Simulation summary

Crystal & Case & Theory & Remark & Result \\
\hline
silicon & point defect Pt$_{Si}$, lowest-energy configuration for each charge state & hybrid DFT (HSE06) & a charge isn't stable at this strain & defect level (+2/+1) above E$_{v}$ with -2% biaxial strain in the (001) plane, in the energetically preferred orientation -0.192 eV; defect level (+2/+1) above E$_{v}$ with +2% biaxial strain in the (001) plane, in the energetically preferred orientation -0.168 eV; thermodynamic transition level (+2/+1) relative to the valence band maximum, uniaxial stress along [110] giving -1% strain, energetically preferred orientation -0.043 eV; thermodynamic transition level (+2/+1) relative to the valence band maximum, uniaxial stress along [110] giving +1% strain, energetically preferred orientation -0.040 eV \\
gallium phosphide & V$_{P}$–N$_{P}$ pair, lowest-energy configuration for each charge state & hybrid DFT (HSE06) & a charge isn't stable at this strain; not checked against measurements & defect level (+3/+1) above E$_{v}$ with -2% biaxial strain in the (001) plane, in the energetically preferred orientation -0.056 eV \\
zincblende Si$_{0.5}$Ge$_{0.5}$ & point defect Y$_{Si}$, chemically ordered alloy, most stable configuration at every charge state & hybrid DFT (HSE06) & it may have changed its form; not checked against measurements & defect level (0/-1) above E$_{v}$ with -2% biaxial strain in the (001) plane, in the energetically preferred orientation 0.210 eV; defect level (0/-1) above E$_{v}$ with +2% biaxial strain in the (001) plane, in the energetically preferred orientation 0.236 eV; thermodynamic transition level (0/-1) relative to the valence band maximum, uniaxial stress along [110] giving -1% strain, energetically preferred orientation 0.254 eV \\